Computed values

UMoB<sub>4</sub> (Cmmm, No. 65); PBEsol (remark: doubtful); spin polarisation near the Fermi level 6.66 %; maximum site-projected spin moment 0.268 μB
Sc<sub>4</sub>S<sub>3</sub> (Cmmm, No. 65), neutral vacancy on the scandium sublattice (V<sub>Sc</sub>) (4-fold site), supercell of 28 atoms, under scandium-rich conditions; PBEsol; formation energy E<sub>f</sub> 2.06 eV
Li2UBr6 (C2/m), (010) surface, 11.7 Å film; PBEsol (remark: doubtful: the run may have ended in a false, metastable or unconverged electronic or spin state); electron affinity 4.78 eV
Y<sub>6</sub>RuRh<sub>5</sub> (Cmmm, No. 65), (010) face, slab thickness = 14.3 Å; r²SCAN+SOC; DOS near E<sub>F</sub> (about ±0.2 eV) 0.556 states/eV per atom
Mg3ZnO4 (Cm), (010) surface, 4.9 Å film; MACE-MPA-0 (machine-learned potential); surface energy per unit area 1.28 J/m²
Pd<sub>2</sub>Ni<sub>3</sub> (R-3m, No. 166), (10-11) face, slab thickness = 6.8 Å; EAM (force field); surface energy per unit area 1.72 J/m²
CsKNaI<sub>3</sub> (C2/m, No. 12); MACE-MPA-0 (machine-learned potential); speed of sound (shear waves, polycrystal) 1.254 km/s; Debye temperature derived from elastic moduli 116.0 K
Hf<sub>3</sub>Ti<sub>2</sub>TaN<sub>6</sub> (C2/m, No. 12), (010) face, slab thickness = 9.3 Å; r2SCAN; work function 3.13 eV
ScPtZn (P31m, No. 157); r2SCAN; a 7.019 Å; c-axis lattice parameter 3.643 Å
Zr<sub>5</sub>TiC<sub>6</sub> (C2/m, No. 12), (100) face, slab thickness = 6.9 Å; r²SCAN+SOC; work function 3.55 eV
Sr2Ni3 (Cmce), (110) surface, 6.7 Å film; mBEEF; DOS near E<sub>F</sub> (about ±0.4 eV) 0.973 states/eV per atom
PtNi<sub>2</sub>Ga (I-4m2, No. 119); PET-OMat-S (machine-learned potential) (remark: without LO-TO splitting); maximum zone-center phonon frequency (no LO-TO splitting) 238 cm⁻¹
MoSi2-type Ti2Pd (I4/mmm), La substituting for Ti, 10% La; HSE06; DOS near E<sub>F</sub> (about ±0.4 eV) 0.600 states/eV per atom
BaPt<sub>2</sub>Sb<sub>2</sub> (C2/m, No. 12), neutral vacancy on the platinum sublattice (V<sub>Pt</sub>) (next to 1 Pt and 4 Sb), 40-site supercell; OFR2; DOS near E<sub>F</sub> (about ±0.4 eV) 0.494 states/eV per atom
Co<sub>2</sub>Ni<sub>2</sub>Cu (P-3m1, No. 164); LDA; DOS near E<sub>F</sub> (about ±0.2 eV) 0.912 states/eV per atom; spin polarisation near the Fermi level -58.57 %; maximum site-projected spin moment 1.536 μB
AgAu<sub>7</sub>Sn<sub>8</sub>Sb<sub>8</sub> (P1, No. 1); PET-MAD-S 1.6 (machine-learned potential); Hill-averaged shear modulus G<sub>H</sub> 21.43 GPa; E<sub>Hill</sub> 58.87 GPa; frequency of the highest optical mode at Γ in the computed cell 170.0 cm⁻¹; ν (Hill average) 0.374; aggregate compressional wave velocity V<sub>P</sub> 3.384 km/s; speed of sound (shear waves, polycrystal) 1.520 km/s
YIrZn (P31m, No. 157); r2SCAN; a 7.078 Å; c-axis lattice parameter 3.916 Å
Tl<sub>2</sub>SeBr<sub>6</sub> (I4/m, No. 87), (101) face, slab thickness = 11.8 Å; LDA; E<sub>vac</sub> − E<sub>VBM</sub> 6.87 eV
ScFe4Al8 (I4/mmm), neutral Al vacancy (14-fold site), 26-atom cell; HISS; DOS near E<sub>F</sub> (about ±0.4 eV) 0.293 states/eV per atom; spin polarisation near the Fermi level -13.49 %; total spin moment m<sub>s</sub> of the cell 19.31 μB; maximum site-projected spin moment 2.725 μB
Pt<sub>5</sub>Ni<sub>3</sub>Si<sub>8</sub> (Pm, No. 6), ruthenium at the nickel position (Ru<sub>Ni</sub>) (site 1 of 3), 1 in every 6 substituted; HSE06; DOS near E<sub>F</sub> (about ±0.4 eV) 0.177 states/eV per atom
Zr<sub>2</sub>TiS<sub>6</sub> (P-3m1, No. 164), neutral zirconium on the titanium site (Zr<sub>Ti</sub>), 36-site supercell; HSE06+D3(BJ); theoretical widest band gap in the vicinity of the Fermi level 1.184 eV; theoretical occupied-unoccupied gap 1.184 eV
AgCu<sub>4</sub> (I4/mmm, No. 139), gold at the copper position (Au<sub>Cu</sub>) (next to 12 Cu), 1 in every 20 substituted; r2SCAN; DOS near E<sub>F</sub> (about ±0.4 eV) 0.268 states/eV per atom
Au<sub>2</sub>Al (I4<sub>1</sub>/amd, No. 141), neutral gold on the aluminum site (Au<sub>Al</sub>), 30-site supercell; PBEsol; DOS near E<sub>F</sub> (about ±0.4 eV) 0.328 states/eV per atom
Sn2Si3 (Cm), neutral Sn vacancy (site 1 of 4), 30-atom cell; HSE06 (remark: doubtful: a label or description may not fit the structure that was computed); DOS near E<sub>F</sub> (about ±0.4 eV) 0.088 states/eV per atom